Formula & Space group & System & Functional & Result \\
\hline
Mg$_4$N$_2$Se & Cmcm, orthorhombic & - & PBEsol & K$_0$ 93 GPa \\
Ca$_4$SeSF$_4$ & C2/m, monoclinic & - & SevenNet-0 (machine-learned potential) & Voigt–Reuss–Hill shear modulus 30.28 GPa; polycrystalline Young's modulus (Hill) 77.83 GPa; highest Gamma-point phonon wavenumber of the calculated cell 305.7 cm-1; mixing enthalpy with respect to P-3m1 Ca$_2$SF$_2$ and P-3m1 Ca$_2$SeF$_2$ 4.030 meV atom⁻¹; Hill-averaged Poisson ratio 0.285; longitudinal wave speed c$_L$ in a polycrystal 5.671 km/s \\
MgGaAlSe$_3$Te & P1, triclinic & - & PBEsol & Voigt–Reuss–Hill shear modulus 17.78 GPa; polycrystalline Young's modulus (Hill) 45.40 GPa; Hill-averaged Poisson ratio 0.277; longitudinal wave speed c$_L$ in a polycrystal 3.647 km/s; S-wave velocity of the polycrystalline material 2.026 km/s; elastic-constant Debye temperature T$_D$ 225.1 K \\
LuSb2O4Cl & P4/mmm & - & SCAN+rVV10 & harmonic mean of the directional hole effective masses 0.777 m₀ \\
Sr5Ga & P4/mmm & - & HISS & calculated energy band gap 0.00 eV \\
BaPdCdGa & R3m & -1% uniaxial strain along [0001] & r2SCAN & average strain perpendicular to the loading direction 0.262 % \\
LiZn$_2$GaO$_4$ & I-42m, tetragonal & - & MACE-MPA-0 (machine-learned potential) & mean atomic volume 11.8 Å^3/atom \\
IrCo$_7$ & Fm-3m, cubic & on the lattice of IrRh7 & HSE06 & calculated energy band gap 0.00 eV \\